Calculations on an O atom (bonded to 1 In and 3 Ga; to 1 In and 2 Ga without the defect; 2.41 Å from the defect) at interstitial H (charge -1; as H on metal; nearest metals Ga at 1.6 Å, Ga at 1.6 Å, Ga at 2.5 Å, Ga at 3.1 Å and Ga at 3.3 Å) in amorphous oxide with a metal composition of In:Ga:Zn = 1:4:1 with r²SCAN (remark: such values missed their lab check; a learned potential made the glass; usually not the lowest form at this charge; includes a lasting rearrangement of the glass) yield a quadrupole coupling C_Q of ¹⁷O of 3.05 MHz and a field-gradient asymmetry η of 0.54.
With HSE06 on r2SCAN geometries, we obtain for an O atom (bonded to 1 In, 1 Ga and 1 Zn; 2.76 Å from the defect) at interstitial H (charge -1; as H on metal; nearest metals Zn at 1.6 Å, Ga at 1.9 Å, Ga at 3.0 Å, Ga at 3.1 Å and Ga at 3.2 Å) in amorphous In-Ga-Zn oxide (In:Ga:Zn = 1:2:1) (remark: such values missed their lab check; a learned potential made the glass; usually not the lowest form at this charge) a quadrupole coupling C_Q of ¹⁷O of 5.71 MHz.
Calculations on an O atom (bonded to 4 Zn; 2.93 Å from the defect) at an O vacancy holding two H (charge 0; as two H on metals; the missing O was bonded to 4 Zn; nearest metals Zn at 1.9 Å, Zn at 1.9 Å, Zn at 2.3 Å, Zn at 2.4 Å and Zn at 3.1 Å) in amorphous In-Zn-O with In:Zn = 1:5 with r²SCAN (remark: such values missed their lab check; a learned potential made the glass) yield a quadrupole coupling C_Q of ¹⁷O of 2.04 MHz and a field-gradient asymmetry η of 0.45.
Calculations on an O atom (bonded to 2 In and 2 Ga at 2.03 to 2.29 Å) in amorphous In-Ga oxide (In:Ga = 2:1) (defect-free, quenched sample 4) with HSE06 on r2SCAN geometries (remark: such values missed their lab check; a learned potential made the glass) yield a quadrupole coupling C_Q of ¹⁷O of 2.86 MHz.